Computed values

compound, space group, case, functional, result
Cu2ZnSnSeTe3, Cm, "(010) surface, 8.5 Å film", HSE06, calculated band gap E_g 1.71 eV
tetragonal BaPt2Zn4, P42/mnm, -, MACE-MPA-0 (machine-learned potential), volume per atom 19.2 Å³ per atom
HgTeCl, P-1, "sheet, 2 layers", HSE06+D3, calculated band gap E_g 1.69 eV
Cs2CeI5Br, Cm, -, SOGGA, formation energy from the elements -1.58 eV per atom